Calculated properties

| Compound | Symmetry | System | Theory | Remark | Theoretical bandgap energy [eV] | lab value |
|---|---|---|---|---|---|---|
| Sn2BO3Cl | P321 | - | HSE06 | - | 3.8 | - |
| CsCl-type neptunium monotelluride | - | (110) surface plane, 7.8 Å thick layer | HSEsol | - | 0.0 | - |
| Mo3W5N8 | C2/m | - | BEEF-vdW | - | 0.0 | - |
| Mg2Hf2Ti | I4/mmm | - | r²SCAN | - | 0.0 | - |
| Ca$_{12}$O$_{4}$SiSn$_{3}$ | #229 | - | SCAN | doubtful: the gap is so narrow that the bands may be crossed or inverted | 0.1 | - |
| Al$_{3}$Ga$_{2}$P$_{4}$Sb | #8 | - | HSE06 | - | 1.4 | - |
| NbTi$_{5}$ | #38 | (010) surface plane, 4.9 Å thick layer | HSE06 | - | 0.0 | - |
| LaRhSi$_{2}$ | #11 | - | r²SCAN+SOC | - | 0.0 | LaRhSi2 (oC16 (CeNiSi2 type), Cmcm): band gap = 0 eV (a metal, no gap) |
| Cl$_{6}$KRbZr | #82 | - | r²SCAN | - | 4.1 | - |
| Ag$_{4}$Zn | #12 | (110) surface plane, 10.2 Å thick layer | HSEsol | - | 0.0 | - |
| La$_{2}$Mg | #63 | (100) surface plane, 3.8 Å thick layer | HSE06 | - | 0.0 | - |
| Ga$_{2}$Sc$_{3}$Zn$_{7}$ | #12 | (100) surface plane, 4.2 Å thick layer | HSEsol | - | 0.0 | - |